Calculated properties

HSE06+D3(BJ) gives a 2D slab of TaFeTe2 in P3m1, #156 (2-layer) (remark: doubtful: the cells may be in different spin or electronic states, so their differences needn't come from the stated change) a work function of 4.03 eV. DFT-HSE06 gives a neutral Si-on-Ni antisite in Hf2NiSi3 in Fmmm (36-atom cell) a density of states within about 0.4 eV of the Fermi level of 0.256 states/eV per atom. r2SCAN+D3(BJ) predicts that S at the Se position (site 7 of 7) in Pt3ZrTeSe7 in P3m1, #156 (1 of 21 replaced) has a lattice constant a of 3.766 Å, a lattice constant c of 22.16 Å, a mean distance from the doped site to its 3 nearest neighbours of 2.432 Å and a change in volume per atom of -0.537 %. DFT-HSE06 gives Hf3PtCu2Zn3 in P31m, #157 a density of states within about 0.4 eV of the Fermi level of 0.553 states/eV per atom. DFT-PBEsol gives Sc2ZrPd (110) in P4/mmm, #123 (film 11.6 angstroms in thickness) a surface energy of 1.39 J/m². DFT-HSE06 gives the (001) surface of ScBiO3 in P21/c (11.3 Å film) an electron affinity of 1.98 eV. r2SCAN+D3(BJ) gives ordered Sn0.5Ge0.5Bi2Se4 in Cm, #8 a volume of 28.0 Å³ per atom. DFT-PBEsol gives PbSn2CdTe4 in Pmmm, #47 a volume of 30.6 Å³ per atom. DFT-HSE06 gives the (001) surface of CaSnF6 in Fm-3m (8.4 Å film) an ionization potential of 11.19 eV. r2SCAN+D3(BJ) predicts that As at the S position in ordered HfS0.5Se1.5 in P2/m, #10 (1 of 4 replaced) has a substitution energy of 2.84 eV. DFT-HSE06 gives Ta at the Ti position in Ca4TiN4 in P-1, #2 (1 of 4 replaced) (remark: doubtful: it includes the strain energy of another functional's geometry) a substitution energy of 0.88 eV. DFT-PBEsol gives a neutral Al-on-Nb antisite defect in SrNbIr2Al in I-4m2, #119 (pure-element reservoirs, 25-atom supercell) a formation energy of -0.74 eV. r2SCAN+D3(BJ)-ATM gives AlBiO4 in Cmmm, #65 a volume of 11.1 Å³ per atom. DFT-HSE06 gives Be4SeO7 in R3 (remark: doubtful: the cell and its end members may not have kept one structure) an energy of mixing from BeO2 and BeSe2 in the Pa-3 structure of 109.3 meV/atom. DFT-PBEsol gives ordered PbSe0.5Te0.5 (110) in I41/amd, #141 (film 8.9 angstroms in thickness) a surface energy of 0.31 J/m². DFT-r2SCAN predicts that a neutral vacant Sc site (next to 6 Ag, 2 Cu and 6 Sc) in Sc6Ag5Cu in Immm, #71 (supercell of 24 atoms) has a mean outward shift of the defect site's first shell of neighbours of 0.047 Å and a largest shift of a host atom of 0.917 Å. DFT-r2SCAN predicts that Ta at the Nb position (6-fold site) in CaNb3O6 in Immm, #71 (1 of 12 replaced) has a density of states within about 0.4 eV of the Fermi level of 0.324 states/eV per atom. DFT-PBEsol gives Ni6TiSiGe3 in P-6m2, #187 a formation energy of -0.50 eV per atom. DFT-r2SCAN gives a neutral vacant Pd site in PdAuSnBi in P3m1, #156 (supercell of 36 atoms) a density of states within about 0.4 eV of the Fermi level of 0.420 states/eV per atom. HSEsol gives ordered Cd0.8Hg0.2S0.6Se0.4 (010) in Imm2, #44 (film 10.5 angstroms in thickness) a computed smallest direct gap of 1.893 eV. OFR2 gives TaIrO4 (001) in C2/m, #12 (film 12.7 angstroms in thickness) an ionization potential of 4.18 eV. HSE06+D3(BJ) gives Cr at the Sb position in α-Sb2Te3 (1 of 14 replaced) a net spin moment of the cell of 3 μB and a largest spin moment on one atom of 3.290 μB. DFT-r2SCAN gives Ca3Ir2B (110) in C2/c, #15 (film 12.2 angstroms in thickness) a density of states within about 0.2 eV of the Fermi level of 0.383 states/eV per atom. DFT-PBEsol predicts that Ta4VMn5 in P4/mmm, #123 (remark: without LO-TO splitting) has a highest zone-center phonon frequency of 342 cm⁻¹. DFT-r2SCAN gives Te at the S position in LaPd3S4 in Pm-3n, #223 (1 of 16 replaced) a lattice constant a of 6.816 Å, a mean distance from the doped site to its 3 nearest neighbours of 2.580 Å and a change in volume per atom of 2.255 %. DFT-r2SCAN predicts that Nb at the W position in Ta3W2 in I4/mmm, #139 (1 of 10 replaced) has a substitution energy of 0.28 eV. DFT-HSE06 gives Ti5Pt3Ni2Ge5 in C2, #5 a computed widest gap near the Fermi level of 1.035 eV and a computed gap between filled and empty levels of 1.035 eV. EAM (force field) gives TiMoPt2Al4 in Pmm2, #25 a volume of 16.1 Å³ per atom. DFT-PBEsol gives Ge at the P position (6-fold site) in CsRbAuP in Amm2, #38 (1 of 8 replaced) a substitution energy of 1.28 eV. DFT-r2SCAN gives Y4ZnGa3 (100) in Imm2, #44 (film 4.0 angstroms in thickness) a work function of 2.76 eV. vdW-DF2 gives Cr2MnZnF8 in C2/m (remark: not the ground state) a largest spin moment on one atom of 4.558 μB. optB88-vdW gives Co at the Os position in Li4OsH6 in R-3c, #167 (1 of 4 replaced) a net spin moment of the cell of 1 μB and a largest spin moment on one atom of 0.508 μB.